Simulation summary

According to mBEEF, PbSn5Se2S4 (space group C2) has a formation enthalpy of -0.36 eV/atom.
At the r²SCAN level, the (110) facet of Ti5RhCo4 (space group P4/mmm) (8.3 Å thick) (remark: doubtful: it includes the strain energy of another functional's geometry) shows a surface energy σ of 2.11 J m⁻².
According to LDA, the (001) facet of LaZn2In (space group Pmma) (7.7 Å thick) (remark: doubtful: it includes the strain energy of another functional's geometry) has a surface energy σ of 0.80 J m⁻².
According to GGA-PBEsol, a neutral chromium-site vacancy (site 1 of 2) in SrYCr2O8 (space group I-4m2) (36-atom host supercell) has a density of states N(E) averaged over approximately E_F ± 0.4 eV of 0.166 states/eV per atom.
At the r²SCAN level, a neutral tantalum antisite on the lithium site in LiTaCoAl (space group F-43m) (32-atom host supercell) shows an average outward relaxation of the first-neighbor shell around the defect of 0.069 angstrom and a largest displacement of a host atom of 0.075 angstrom.
At the r²SCAN level, the (11-20) facet of ThCd2 (space group P6/mmm) (5.0 Å thick) (remark: doubtful) shows a density of states N(E) averaged over approximately E_F ± 0.2 eV of 1.081 states/eV per atom.
At the rVV10 level, a nanosheet of USb2O6 (space group C2/m) (2-layer) shows a cleaving energy of 0.67 J m⁻².
According to SevenNet-l3i5 (machine-learned potential), the (110) surface of ZrNbMn2 (space group Fm-3m) (4.4 Å film) has a surface energy σ of 1.63 J m⁻².
According to HSE, a neutral oxygen-site vacancy in CsMnO6At (space group P312) (27-atom host supercell) has a theoretical widest gap in the density of states around E_F of 1.782 eV, a theoretical energy gap between occupied and unoccupied states of 1.782 eV, a total magnetic moment per cell of 7 Bohr magnetons and a maximum local spin moment of 2.905 Bohr magnetons.
At the GGA-PBEsol level, NaTl2BiI6 (space group R3) shows a theoretical widest gap in the density of states around E_F of 2.228 eV and a theoretical energy gap between occupied and unoccupied states of 2.228 eV.
According to HSE, CdZn6O7 (space group C2) has a theoretical widest gap in the density of states around E_F of 2.096 eV and a theoretical energy gap between occupied and unoccupied states of 2.096 eV.
At the LDA level, KTlInTiCl6 (space group R3) (remark: doubtful: it includes the strain energy of another functional's geometry) shows a formation enthalpy of -1.51 eV/atom.
At the GGA-PBEsol level, CaAuAl4Ge2 (space group R-3m) shows a density of states N(E) averaged over approximately E_F ± 0.4 eV of 0.200 states/eV per atom.
According to GGA-PBEsol, DyPtGa (space group Pnma) has a density of states N(E) averaged over approximately E_F ± 0.4 eV of 1.881 states/eV per atom, a spin polarization near the Fermi level of -73.42 % and a maximum local spin moment of 4.696 Bohr magnetons.
According to PET-OMat-S (machine-learned potential), Y8Ge3Se5 (space group R-3m) has a modulus of rigidity (Hill average) of 41.28 GPa, a polycrystalline Young's modulus (Hill) of 102.9 GPa, a c11 of 120.1 GPa, a c12 of 35.33 GPa, a c13 of 48.10 GPa and a c33 of 105.0 GPa.
According to r²SCAN, epsilon-Fe5Al8 has a density of states N(E) averaged over approximately E_F ± 0.4 eV of 0.349 states/eV per atom, a spin polarization near the Fermi level of -35.51 % and a maximum local spin moment of 2.186 Bohr magnetons.
At the r²SCAN level, platinum incorporated on the ruthenium sublattice in Ba2LaRuO6 (space group R-3) (1 out of 4) (remark: not the ground state) shows a total magnetic moment per cell of 8 Bohr magnetons and a maximum local spin moment of 1.738 Bohr magnetons.
According to r²SCAN, a neutral Zn vacancy in Sc4Ir2PdZn (space group R-3m) (32-atom cell) has an average outward relaxation of the first-neighbor shell around the defect of -0.080 angstrom and a largest displacement of a host atom of 0.081 angstrom.
According to r²SCAN, a (100) film of Fe3Pt (about 7 Å thick, with Mo for the outermost Fe) (remark: doubtful) has a net magnetic moment μ of 1.00 μ_B/atom.
According to r2SCAN+rVV10, the (100) facet of NiCu3 (space group I4/mmm) (3.6 Å thick) has a vacuum work function of 4.91 eV.
At the GGA-PBEsol level, the (010) facet of CsPdBr3 (space group C2/m) (16.1 Å thick) shows a surface energy σ of 0.05 J m⁻².
At the PBEsol+DMFT level, MnGa2S2Se2 (space group C2) shows a max. long-lived d moment (PM state) of 4.781 Bohr magnetons and a max. d-shell μ_inst of 4.805 Bohr magnetons.
At the r²SCAN level, antimony incorporated on the silicon sublattice in MnCo2Si (space group P4/mmm) (1 out of 8) shows a density of states N(E) averaged over approximately E_F ± 0.4 eV of 0.315 states/eV per atom, a spin polarization near the Fermi level of 85.13 %, a total magnetic moment per cell of 41 Bohr magnetons and a maximum local spin moment of 3.265 Bohr magnetons.
At the r2SCAN+D3(BJ)-ATM level, a neutral aluminum-site vacancy (site 2 of 5) in InGaAl5P7 (space group R3m) (42-atom simulation cell, with respect to the elemental phases) (remark: doubtful: it includes the strain energy of another functional's geometry) shows an energy of formation of 3.90 eV.
According to HSE12s+SOC, ZrTi2Nb6 (space group C2/m) has a theoretical band-gap energy of 0.00 eV.
According to GGA-PBEsol, Rb substituting for Ba in BaHOI (space group Pnma) (1 in 8) has a ΔE_sub of 4.32 eV.
At the r²SCAN level, the (100) surface of YNi2Sb2 (space group P4/nmm) (8.7 Å film) shows a vacuum work function of 4.22 eV.
According to PET-OMat-S (machine-learned potential), the (010) facet of IrPdSi2 (space group P21/m) (7.0 Å thick) has a surface energy σ of 1.64 J m⁻².
According to r²SCAN, the (100) facet of Sc2MnGe2 (space group P4/mbm) (13.0 Å thick) (remark: not the ground state) has a surface energy σ of 1.63 J m⁻².
According to r²SCAN, CaBiO2I (space group Cmcm) (remark: doubtful) has a hole effective mass (harmonic mean over directions) of 0.855 m_e.
At the optB88-vdW level, calcium incorporated on the lanthanum sublattice in double perovskite NaLaFeWO6 (1 out of 4) (remark: doubtful: it includes the strain energy of another functional's geometry) shows a ΔE_sub of 1.03 eV.
According to GGA-PBEsol, the (100) surface of La2GeS5 (space group Pbam) (11.6 Å film) has a vacuum work function of 5.44 eV.